## zinc selenide, C on the Zn site (C_Zn), neutral, 1e20 defects/cm³
r2SCAN + T-matrix and Boltzmann transport results
remark: this method missed its lab check
mean rate of pure mass-difference scattering of phonons by defects at 0.5 THz: 0.012 ns⁻¹
mean rate of pure mass-difference scattering of phonons by defects at 1 THz: 0.22 ns⁻¹
mean rate of pure mass-difference scattering of phonons by defects at 1.5 THz: 1.5 ns⁻¹
mean rate of pure mass-difference scattering of phonons by defects at 2 THz: 8.7 ns⁻¹
mean rate of pure mass-difference scattering of phonons by defects at 3 THz: 48 ns⁻¹

## indium gallium zinc oxide (R3m, #160), Ce on the Ga site (Ce_Ga), ordered model, charge +1, no free-carrier scattering, 1e20 defects/cm³
PBEsol (partly with r2SCAN force constants) + T-matrix and Boltzmann transport results
remark: the same calculation in r2SCAN missed its lab check on dopants that give free carriers; the real, disordered material conducts heat much less well
mean rate of pure mass-difference scattering of phonons by defects at 0.5 THz: 0.0067 ns⁻¹
mean rate of pure mass-difference scattering of phonons by defects at 1 THz: 0.12 ns⁻¹
mean rate of pure mass-difference scattering of phonons by defects at 1.5 THz: 0.75 ns⁻¹
mean rate of pure mass-difference scattering of phonons by defects at 2 THz: 2.4 ns⁻¹
mean rate of pure mass-difference scattering of phonons by defects at 3 THz: 6.7 ns⁻¹
mean rate of pure mass-difference scattering of phonons by defects at 4 THz: 36 ns⁻¹

## zinc-blende InAs (F-43m), H on As's site, neutral, H relaxed off the site, like an interstitial beside a vacancy, 1e20 defects/cm³
r2SCAN + T-matrix and Boltzmann transport results
remark: this method missed its lab check; the host's gap nearly or wholly closes in this functional
mean rate of pure mass-difference scattering of phonons by defects at 0.5 THz: 0.025 ns⁻¹
mean rate of pure mass-difference scattering of phonons by defects at 1 THz: 0.50 ns⁻¹
mean rate of pure mass-difference scattering of phonons by defects at 1.5 THz: 5.1 ns⁻¹
mean rate of pure mass-difference scattering of phonons by defects at 2 THz: 12 ns⁻¹

## β-silicon nitride, Se on the N site (Se_N), 2c (on the threefold axis) N site, charge -1, no free-carrier scattering, 1e20 defects/cm³
PBEsol (partly with r2SCAN force constants) + T-matrix and Boltzmann transport results
remark: the same calculation in r2SCAN missed its lab check on dopants that give free carriers; this method makes the pure crystal's conductivity far too high
mean rate of pure mass-difference scattering of phonons by defects at 2 THz: 1.1 ns⁻¹
mean rate of pure mass-difference scattering of phonons by defects at 3 THz: 8.6 ns⁻¹
mean rate of pure mass-difference scattering of phonons by defects at 4 THz: 52 ns⁻¹
mean rate of pure mass-difference scattering of phonons by defects at 6 THz: 110 ns⁻¹
mean rate of pure mass-difference scattering of phonons by defects at 8 THz: 60 ns⁻¹
mean rate of pure mass-difference scattering of phonons by defects at 12 THz: 54 ns⁻¹

## zinc oxide, B on the O site (B_O), charge +3, B relaxed off the site, like an interstitial beside a vacancy, no free-carrier scattering, 1e20 defects/cm³
r2SCAN + T-matrix and Boltzmann transport results
remark: this method missed its lab check on dopants that give free carriers
mean rate of pure mass-difference scattering of phonons by defects at 1.5 THz: 0.0049 ns⁻¹
mean rate of pure mass-difference scattering of phonons by defects at 2 THz: 0.015 ns⁻¹
mean rate of pure mass-difference scattering of phonons by defects at 3 THz: 0.12 ns⁻¹
mean rate of pure mass-difference scattering of phonons by defects at 4 THz: 0.11 ns⁻¹

## aluminum antimonide, Hf on the Al site (Hf_Al), charge +1, no free-carrier scattering, 1e20 defects/cm³
r2SCAN + T-matrix and Boltzmann transport results
remark: this method missed its lab check on dopants that give free carriers
mean rate of pure mass-difference scattering of phonons by defects at 0.5 THz: 0.12 ns⁻¹
mean rate of pure mass-difference scattering of phonons by defects at 1 THz: 4.2 ns⁻¹
mean rate of pure mass-difference scattering of phonons by defects at 1.5 THz: 96 ns⁻¹
mean rate of pure mass-difference scattering of phonons by defects at 2 THz: 44 ns⁻¹
mean rate of pure mass-difference scattering of phonons by defects at 3 THz: 26 ns⁻¹